Calculated properties

W (110), bare, H2O adsorbed on a full inhibitor layer of HCOOH (bound by HCOOH → CHO2* + ½ H2; 7.4 per nm²), 1.48 nm² supercell by optB88-vdW//r2SCAN+rVV10 (remark: r2SCAN+rVV10 missed its lab check on layers' densities and losses) → molecular adsorption energy (negative if bound) -0.59 eV
Cu (111), bare, reaction Ru(C6H6)(chd) → C12H13Ru* + H* (by C-H scission; Ru(C6H6)(chd) = (benzene)(1,3-cyclohexadiene)ruthenium), 0.88 nm² supercell by r2SCAN+rVV10 (remark: this method missed its lab check on barriers) → activation barrier (from the adsorbed state) 0.93 eV, transition-state energy (relative to the separated reactants) -0.02 eV
bare cubic TaN(100), distorted, reaction HfCpCl3 → C5H4Cl3Hf* + H* (by C-H scission, with the H going to the surface's N; HfCpCl3 = trichloro(cyclopentadienyl)hafnium), 1.54 nm² cell by RPBE//r2SCAN+rVV10 (remark: r2SCAN+rVV10 missed its lab check on barriers; a structure isn't fully relaxed; its electronic state is in doubt; the ideal slab's distortion is peculiar to this cell) → activation barrier (from the adsorbed state) 1.66 eV, transition-state energy (relative to the separated reactants) 0.49 eV
Si0.5Ge0.5(100), with OH on each dimer's Si and H on its Ge, on alternate sides of the row versus amorphous SiO2 with 4.1 OH per nm², initial uptake of Mo(CO)6 with no inhibitor, precursor gas at 10 Pa by transition-state theory on optB88-vdW//r2SCAN+rVV10 (no better than guessing on published processes) (remark: r2SCAN+rVV10 missed its lab check on sticking probabilities; first steps on ideal surfaces, not a film's selectivity; one patch of a glass that a learned potential made; the slab has a lower form; this approach missed its lab check on selectivity) → log10 of the uptake rate on hydroxylated SiGe over that on SiO2 (150 °C) -4.7, log10 of the uptake rate on hydroxylated SiGe over that on SiO2 (250 °C) -3.8, log10 of the uptake rate on hydroxylated SiGe over that on SiO2 (350 °C) -3.1
(0001) surface of ruthenium with all fcc hollow sites occupied by hydrogen atoms, reaction HfCp(NMe2)3 → Hf(C5H5)(NMe2)2* + NMe2* (HfCp(NMe2)3 = (cyclopentadienyl)tris(dimethylamido)hafnium), surface cell area 1.01 nm², p = 10 Pa by transition-state theory on optB88-vdW//r2SCAN+rVV10 (remark: r2SCAN+rVV10 missed its lab check on sticking probabilities; a lower, reacted state exists; an approximate top, which may be no true saddle; another reaction may be faster; crowded by its periodic images; with estimated vibrations) → log10 of the rate constant of the reaction from the adsorbed state in s⁻¹ (250 °C) -1.1
bare WC(0001), ending in W, reaction HfCl4 → HfCl3* + Cl* at a full inhibitor layer of (dimethylamino)trimethylsilane (bound by SiMe3(NMe2) → SiC4H12N* + CH3*; 1.1 per nm²), 0.88 nm² cell, gas at 10 Pa by transition-state theory on rev-vdW-DF2//r2SCAN+rVV10 (remark: not checked against measurements; with estimated vibrations) → Arrhenius activation energy of the reaction from the adsorbed state (250 °C) 0.13 eV, log10 of the rate constant of the reaction from the adsorbed state in s⁻¹ (250 °C) 11.8, log10 of the reverse rate constant in s⁻¹ (250 °C) 12.4, log10 of the forward rate per site in s⁻¹, ignoring the reverse reaction (250 °C) 4.1
Si₀.₅Ge₀.₅(100)-(2×1) slab with one H adsorbed on each atom of the surface dimers, reaction MoF6 → MoF5* + F* (opening one of the surface's Si-Ge bonds), 1.22 nm² supercell by optB88-vdW//r2SCAN+rVV10 (remark: not checked against measurements; one random arrangement of the alloy) → reaction energy (from the separated reactants to the adsorbed products) -0.65 eV
Ge(100)-(2×1) with H-Ge-Ge-H surface dimers (one H per dimer atom), reaction Si2H6 → SiH3* + SiH3*, surface cell area 1.28 nm², p = 10 Pa by transition-state theory on optB88-vdW//r2SCAN+rVV10 (remark: r2SCAN+rVV10 missed its lab check on sticking probabilities; a lower path may exist; with estimated vibrations) → log10 of the rate constant of the reaction from the adsorbed state in s⁻¹ (250 °C) -9.9
hydroxylated hexagonal La₂O₃(0001) (10.0 OH/nm²), reaction [C6H6N]* + MoCl5 → Cl* + [C6H6N]MoCl4 at a full inhibitor layer of aniline (bound by aniline + OH* → C6H6N* + H2O; 3.3 per nm²), surface cell area 1.20 nm², p = 10 Pa by transition-state theory on r2SCAN+rVV10 (remark: not checked against measurements; from a constrained structure, not a true saddle; the adsorbed precursor is ionized, so this holds only at about one per cell; the constraint may raise the top; the slab has a lower form; the surface has many forms, and lower ones may exist; with estimated vibrations) → Arrhenius activation energy of the reaction from the adsorbed state (400 °C) 0.32 eV, log10 of the prefactor of the reaction from the adsorbed state in s⁻¹ (400 °C) 11.2, log10 of the rate constant of the reaction from the adsorbed state in s⁻¹ (400 °C) 8.8
amorphous SiO2 with 4.1 OH per nm², reaction O-[C5H10F3Si]* + HfCl4 → O-HfCl3* + [C5H10F3Si]Cl at a full inhibitor layer of (dimethylamino)dimethyl(3,3,3-trifluoropropyl)silane (bound by SiMe2(C2H4CF3)(NMe2) + H* → SiC5H10F3* + C2H7N; 2.1 per nm²), 1.45 nm² cell, gas at 10 Pa by transition-state theory on r2SCAN+rVV10 (remark: not checked against measurements; one patch of a glass that a learned potential made; the slab has a lower form; with estimated vibrations) → log10 of the prefactor of the reaction from the adsorbed state in s⁻¹ (250 °C) 13.1, log10 of the rate constant of the reaction from the adsorbed state in s⁻¹ (250 °C) -6.2
bare TiN(100), reaction LaCp3 → La(C5H5)2* + C5H5* (LaCp3 = tris(cyclopentadienyl)lanthanum) at a full inhibitor layer of aniline (bound by aniline → C6H6N* + ½ H2; 4.5 per nm²), 1.78 nm² cell by optB88-vdW//r2SCAN+rVV10 (remark: not checked against measurements; a surface atom is drawn up, over an unknown barrier; from a constrained structure, not a true saddle; its electronic state is in doubt) → activation barrier (from the adsorbed state) 7.97 eV
aminated m-HfO₂(001) slab carrying bridge-bonded NH₂ (3.8 nm⁻²) and bridge-bonded OH (3.8 nm⁻²), HfCl4 adsorbed on a full inhibitor layer of butanethiol (bound by BuSH + NH2* → C4H9S* + NH3; 3.8 per nm²), less one molecule per cell,, surface cell area 1.06 nm², p = 10 Pa by transition-state theory on ωB97M-V//r2SCAN+rVV10 (remark: not checked against measurements; the slab has a lower form; with estimated vibrations) → log10 of the equilibrium fractional coverage by the intact molecule, ignoring reactions (250 °C) 0.0
adsorbate-free TiC(100) paired with non-crystalline SiO₂ bearing 4.1 OH per square nanometre, initial uptake of RuO4 with no inhibitor, precursor gas at 10 Pa by transition-state theory on optB88-vdW//r2SCAN+rVV10 (no better than guessing on published processes) (remark: r2SCAN+rVV10 missed its lab check on sticking probabilities; first steps on ideal surfaces, not a film's selectivity; one patch of a glass that a learned potential made; the limits are for a further step that takes 1 s or no time; the slab has a lower form; this approach missed its lab check on selectivity; uptake on TiC(100) may be too high) → lower limit of log10 of the uptake rate on TiC(100) over that on SiO2 (150 °C) 10.1, lower limit of log10 of the uptake rate on TiC(100) over that on SiO2 (250 °C) 9.0, lower limit of log10 of the uptake rate on TiC(100) over that on SiO2 (350 °C) 8.2, upper limit of log10 of the uptake rate on TiC(100) over that on SiO2 (150 °C) 22.2, upper limit of log10 of the uptake rate on TiC(100) over that on SiO2 (250 °C) 21.1, upper limit of log10 of the uptake rate on TiC(100) over that on SiO2 (350 °C) 20.3
F-terminated amorphous Al₂O₃ (7.2 F nm⁻²), HfCl4 adsorbed on a full inhibitor layer of aniline (bound by aniline → aniline*; 0.9 per nm²), surface cell area 1.11 nm², p = 10 Pa by transition-state theory on optB88-vdW//r2SCAN+rVV10 (remark: not checked against measurements; one patch of a glass that a learned potential made; the slab has a lower form; with estimated vibrations) → log10 of the equilibrium fractional coverage by the intact molecule, ignoring reactions (250 °C) -1.6
amorphous Si2N2O with 1.7 NH2, 3.4 OH and 3.4 NH per nm², reaction N-H* + Hf(OtBu)4 → N-Hf(OtBu)3* + tBuOH (Hf(OtBu)4 = tetrakis(tert-butoxo)hafnium), 1.18 nm² cell by r2SCAN+rVV10 (remark: not checked against measurements; its edge-sharing tetrahedra may be unusually reactive; one patch of a glass that a learned potential made; the slab has a lower form) → reaction energy (from the separated reactants to the adsorbed products) -1.11 eV, reaction energy (from the separated reactants to the separated products) -0.11 eV, reaction energy (from the separated reactants to the separated products, with the surface annealed) -0.34 eV, desorption energy of the gaseous product 1.00 eV
amorphous InGaZnO₄ with 6.9 OH/nm², tricarbonyl(trimethylenemethane)ruthenium adsorbed on a full inhibitor layer of aniline (bound by aniline + OH* → C6H6N* + H2O; 4.3 per nm²), less one molecule per cell,, surface cell area 1.16 nm², p = 10 Pa by transition-state theory on r2SCAN+rVV10 (remark: not checked against measurements; one patch of a glass that a learned potential made; the slab has a lower form; with estimated vibrations) → log10 of the equilibrium fractional coverage by the intact molecule, ignoring reactions (250 °C) -7.8
amorphous MoO₃ with 4.1 OH/nm² (model of the native oxide on Mo), reaction O-H* + Ru(EtCp)2 → O-Ru(EtCp)* + EtCpH (Ru(EtCp)2 = bis(ethylcyclopentadienyl)ruthenium) at a full inhibitor layer of bis(dimethylamino)dimethylsilane (bound by SiMe2(NMe2)2 + H* → SiC4H12N* + C2H7N; 2.0 per nm²), 1.46 nm² supercell by rev-vdW-DF2//r2SCAN+rVV10 (remark: not checked against measurements; a structure isn't fully relaxed; one patch of a glass that a learned potential made) → reaction energy (from the separated reactants to the separated products) 1.01 eV
Pt (111), bare, reaction Hf(NMe2)4 → C8H23HfN4* + H* (by C-H scission; Hf(NMe2)4 = tetrakis(dimethylamido)hafnium) at a full inhibitor layer of acetic acid (bound by AcOH → C2H3O2* + ½ H2; 7.2 per nm²), 1.67 nm² supercell by optB88-vdW//r2SCAN+rVV10 (remark: not checked against measurements; a product has no bond to the surface, and might desorb; includes a rearrangement of the surface; the inhibitors move aside, over an unknown barrier) → reaction energy (from the separated reactants to the adsorbed products) -1.33 eV
(0001) surface of wurtzite CoO bearing 5.7 bridging OH groups per square nanometre, representing cobalt native oxide, reaction C6H11O* + H* → C6H12O at a full inhibitor layer of 3-hexyne (bound by hexyne + H* → C6H11*; 2.8 per nm²), 1.40 nm² supercell by transition-state theory on rev-vdW-DF2//r2SCAN+rVV10 (remark: r2SCAN+rVV10 missed its lab check on layers' densities and losses; the saddle may be that of another motion; this method nearly closes the oxide's gap) → log10 of the net rate per site in s⁻¹, ignoring competing reactions (150 °C) -4.1, log10 of the net rate per site in s⁻¹, ignoring competing reactions (250 °C) -0.7, log10 of the net rate per site in s⁻¹, ignoring competing reactions (350 °C) 1.6, log10 of the net rate per site in s⁻¹, ignoring competing reactions (450 °C) 3.3
(0001) surface of β-Si₃N₄ with 6.0 OH and 6.0 NH groups per square nanometre, (benzene)(1,3-cyclohexadiene)ruthenium adsorbed, 1.50 nm² supercell by r2SCAN+rVV10 (remark: the slab has a lower form) → shortest distance from the molecule's Ru to the surface's H 2.64 Å, net Bader charge of the adsorbed molecule 0.07 e
Mo (110), bare, reaction Mo(PhEt)2 → Mo(PhEt)* + PhEt* (Mo(PhEt)2 = bis(ethylbenzene)molybdenum) at a full inhibitor layer of acetylacetone (enol) (bound by Hacac → C5H7O2* + ½ H2; 3.3 per nm²), less one molecule per cell,, surface cell area 1.54 nm², p = 10 Pa by transition-state theory on optB88-vdW//r2SCAN+rVV10 (remark: not checked against measurements; from a constrained structure, not a true saddle; the top may be a constrained point on the way into the layer; with estimated vibrations) → log10 of the rate constant of the reaction from the adsorbed state in s⁻¹ (250 °C) -14.8
disordered RuO2 layer on Ru(0001), with 3.8 OH per nm² (a model of ruthenium's native oxide), carrying the product of O-H* + MoOF4 → O-MoOF3* + HF, H2 adsorbed, 1.57 nm² supercell by optB88-vdW//r2SCAN+rVV10 (remark: not checked against measurements; its electronic state is in doubt; one patch of a glass that a learned potential made) → molecular adsorption energy (negative if bound) -0.12 eV
adsorbate-free Ge(100) with dimers buckled in a p(2×2) pattern relative to a-SiO₂ (OH coverage 4.1 nm⁻²), initial uptake of Si3H8 with no inhibitor, precursor gas at 10 Pa by transition-state theory on HSE06-D3(BJ)//r2SCAN+rVV10 (no better than guessing on published processes) (remark: r2SCAN+rVV10 missed its lab check on sticking probabilities; first steps on ideal surfaces, not a film's selectivity; one patch of a glass that a learned potential made; the limits are for a further step that takes 1 s or no time; the slab has a lower form; this approach missed its lab check on selectivity) → lower limit of log10 of the uptake rate on bare Ge over that on SiO2 (600 °C) 5.8, upper limit of log10 of the uptake rate on bare Ge over that on SiO2 (600 °C) 7.6